First-principles data

## O-covered Ir(111) (0.25 ML, fcc sites, 2×2), surface Ir atom (bonded to 9 Ir, and to I and Hf of the adsorbate; 1.2 Å below the adsorbate-free surface's top heavy atom) beside reacted HfI4 (split into HfI3 (on Ir and O) and I (on Ir)), coverage 0.98 per nm²
PBEsol ΔSCF on r2SCAN+rVV10 geometries results
remark: its lab check passed, but had no case like this; other products may be lower
core-level Ir 4f7/2 binding energy (from the Fermi level, calibrated to one measured line): 60.44 eV
core-level Ir 4f7/2 binding-energy shift (relative to the substrate's own line): -0.37 eV